Simulation summary

crystal & space group & system & method & remark & result \\
\hline
YCu$_{5}$Te & P4/mmm, no. 123 & on the lattice of YPd5Te & HSE & - & density of states within about 0.2 eV of the Fermi level 0.392 states/eV per atom \\
TiPdIrAu & I$\bar{4}$m2, no. 119 & on the lattice of TiPdNiAu & revTPSS & - & density of states within about 0.2 eV of the Fermi level 0.485 states/eV per atom; mean Fermi velocity 4.410 10⁵ m/s \\
BaMgAl3 & I-4m2 & -1% uniaxial strain along [100] & optB88-vdW & - & density of states within about 0.2 eV of the Fermi level 0.353 states/eV per atom; energy relative to the unstrained cell 0.530 meV/atom; uniaxial stress, positive in tension -0.703 GPa \\
Sc$_{3}$As$_{2}$S & Immm, no. 71 & -3% biaxial strain in the (100) plane & vdW-DF-cx & doubtful: the average over energy may be far from the value at the Fermi level itself, and can even change the other way & density of states within about 0.2 eV of the Fermi level 0.300 states/eV per atom \\
Ti3TaGa2N2 & P3m1 & - & GGA-PBEsol & - & density of states within about 0.2 eV of the Fermi level 0.464 states/eV per atom; shear modulus (Hill average) 114.2 GPa; Young's modulus (Hill average) 283.9 GPa; elastic constant C11 321.3 GPa; elastic constant C12 105.6 GPa; elastic constant C13 122.5 GPa \\
Pd5Al3 & Cmmm & on the lattice of Ni5Al3 & HSE & - & density of states within about 0.2 eV of the Fermi level 0.202 states/eV per atom \\
YRh$_{3}$Al$_{2}$ & P6/mmm, no. 191 & on the lattice of YCu3Al2 & r2SCAN+SOC & - & density of states within about 0.2 eV of the Fermi level 0.600 states/eV per atom \\
InGeTe & R$\bar{3}$m, no. 166 & on the lattice of InSnTe & r2SCAN+rVV10 & - & density of states within about 0.2 eV of the Fermi level 0.070 states/eV per atom \\